Calculated properties

At the GGA-PBEsol level, CsCl-type SnTe shows a DOS within ~0.2 eV of EF of 0.692 states/eV per atom and an average Fermi velocity of 8.121 10⁵ m/s.